GGA-PBEsol predicts that Zr2N (space group P42/mnm) has a DOS within ~0.4 eV of EF of 0.508 states/eV per atom.
PBE+D3 gives an isolated sheet of BiSbSe2Te (two layers, parallel, Se over Te) a valence band maximum below the vacuum level of 5.30 eV.
GGA-PBEsol predicts that Pd2CoNiSi4 (space group P4mm) (1 + 1 superlattice) has a volume of 12.6 Å^3/atom.
MACE-MPA-0 (machine-learned potential) gives TiPt2NiSi4 (space group Pm) a volume of 14.6 Å^3/atom.
PET-OMAD-S+D3(BJ) (machine-learned potential) predicts that Hg2TeSe (space group P3m1) (4 + 4 superlattice) has a volume of 30.5 Å^3/atom.
GGA-PBE predicts that InGaSeS (space group Pm) (1 + 1 superlattice) has a hole conductivity effective mass (directional harmonic mean) of 0.446 m0.
WC predicts that TiNbTa2Si8 (space group C222) (1 + 1 superlattice) has a DOS within ~0.4 eV of EF of 0.325 states/eV per atom.
GGA-PBE predicts that CdZnSeS (space group Pmm2) (3 + 3 superlattice) has a conduction-band effective mass of 0.10 m0.